Computed values

r2SCAN meta-GGA gives the (10-11) face of HfMn6Sn6 (P6/mmm) (4.1 Å thick layer) (remark: doubtful) a surface energy σ of 0.88 J/m2.

DFT (PBEsol) gives Mg5Rh4In (P4/mmm) an incompressibility of 91 GPa.

DFT (PBEsol) predicts that V2Ir3Al (P4/mmm) has a density of states within about 0.4 eV of the Fermi energy of 0.772 states/eV per atom.

PET-OMAD-S (machine-learned potential) gives the neutral Ba vacancy in BaPtAl6 (P4/mmm) (vs. pure elements, 32 atoms/cell) a defect formation enthalpy ΔHf of 2.79 eV.

HSE06 hybrid DFT gives the (11-20) face of MgCd2S2Te (P3m1) (4.2 Å thick layer) an average nearest-neighbour interatomic distance of 2.479 Å, a film thickness t from the outermost nuclear positions of 3.158 Å and a minimum nearest-neighbour distance of 2.363 Å.

N12 gives Ag5Cu (Cm) a density of states within about 0.2 eV of the Fermi energy of 0.267 states/eV per atom.

r2SCAN meta-GGA gives MnNi3Zn2 (P-3m1) a net magnetic moment μ of 0.87 Bohr magnetons per atom.

HSE06 hybrid DFT predicts that an In-on-Cd substitution in Fr2CdTe2 (Ibam) (1-in-6 replacement) has a calculated widest band gap in the vicinity of the Fermi level of 1.526 eV, a calculated gap between the highest occupied and lowest unoccupied levels of 0.468 eV, a net magnetic moment of the simulation cell (spin only) of 1 μB and a largest atomic spin magnetic moment of 0.211 μB.

HSE12 predicts that the (010) surface of CrIr5 (Cmmm) (5.7 Å film) has a calculated band gap Eg of 0.00 eV.

DFT (PBEsol) gives substitutional Cu (site 1 of 4) in Mn (I-43m) (1-in-29 replacement) an a of 8.498 Å, a mean dopant-site bond length (CN = 16) of 2.644 Å and a volumetric strain based on volume per atom of 0.418 %.

BEEF-vdW predicts that the (110) face of Ta2Ru3Al (P4/mmm) (8.8 Å thick layer) (remark: doubtful: it includes the strain energy of another functional's geometry) has a surface energy σ of 2.23 J/m2.

HSE06 hybrid DFT gives a neutral Ru-on-Ga antisite in YRu2Ga2B (P4/mmm) (24-atom supercell) a density of states within about 0.4 eV of the Fermi energy of 0.326 states/eV per atom.